Calculated properties

Q³ α-cristobalite SiO2(101) surface (4.9 SiOH nm⁻²), band of the bend of OH bonded to Si (mixed with the Si-O stretch of OH bonded to Si; motion of the slab's own bonds; the lower in wavenumber of 2 such; one mode per cell) at the reacting site before the step O-SiMe3* + MoO2Cl2 → O-MoO2Cl* + SiMe3Cl (earlier: SiMe3(NMe2) binds at O-H and loses NMe2 as HNMe2), cell area 1.6 nm² / rev-vdW-DF2 (remark: not checked against measurements) / infrared band strength per cell for out-of-plane polarisation: 0.5 km/mol